Calculated properties

Interstitial Mg in ilmenite-type MgGeO3 [R-3] (in the growth that favours it most) was studied in r²SCAN with HSE06 band edges, where its formation energy with Fermi level in mid gap equals 2.04 eV.
Within DFT-r2SCAN, electron self-trapping in monoclinic ordered Ga$_{0.25}$Al$_{0.75}$N [Cm] (remark: no self-trapped carrier was found) is found to have a trapping energy of 0.00 eV.
A Tb-site vacancy in hexagonal Tb$_{3}$CuSiSe$_{7}$ [P6$_{3}$] (at the defect's most favorable μ limit) was studied in r²SCAN with HSE06 band edges (remark: further charges may be stable), where its formation energy with Fermi level at valence band top (charge +1) equals 1.81 eV, its formation energy with Fermi level at valence band top (charge -1) equals 2.63 eV, its formation energy with Fermi level at valence band top (charge -2) equals 3.09 eV and its formation energy with Fermi level at valence band top (charge -3) equals 4.14 eV.
Within DFT-r2SCAN, a neutral Sc vacancy (V_Sc) in ScRhIrSi2 [I-4m2] (under scandium-rich conditions) is found to have a formation energy of 3.7 eV.